Simulation summary

Formula & System & Functional & Remark & E$_{vac}$ − E$_{VBM}$(bulk) averaged over both surfaces [eV] \\
\hline
substrate-free HfO$_2$ film with a thickness of 8 cation layers, cut parallel to the (110) plane of the polar Pca21 crystal & polar axis [001], NH occupying surface O sites at a coverage of 1 per 36 Å² on each face & HSE06 on r2SCAN+rVV10 geometries & this method missed its lab check; sensitive to the arrangement of H; the k-mesh can miss a band edge & 6.81 \\
a free-standing (110) film of 4 cation layers cut from tetragonal (P42/nmc) ZrO2 & indexed on a 3.6 × 3.6 × 5.2 Å cell, in-plane lattice relaxed, with areas as cut, bare, held to its symmetry & one-shot HSE06 on r2SCAN+rVV10 orbitals and geometries & this method missed its lab check; keeps its phase only while its symmetry is held; the k-mesh can miss a band edge & 8.99 \\